Calculated properties

Compound & Symmetry & Case & Functional & Remark & Surface energy relative to the bulk and H2 molecules [J/m²] \\
\hline
SnGe5 & P21/m & (010) surface, 6.2 Å film, hydrogen-capped & r²SCAN & - & 0.327 \\
Sn3Ge2Si (100) surface & I-4m2, No. 119 & 4.3 Å slab, dangling bonds saturated with H & r2SCAN+D3(BJ) & - & 0.452 \\
Ge5Si (100) surface & P21/m, No. 11 & 13.8 Å slab, dangling bonds saturated with H & MS1 & doubtful: it includes the strain energy of another functional's geometry & 0.278 \\
GeSi5 (010) surface & P21/m, No. 11 & 5.8 Å slab, dangling bonds saturated with H & GGA-PBEsol & - & 0.190 \\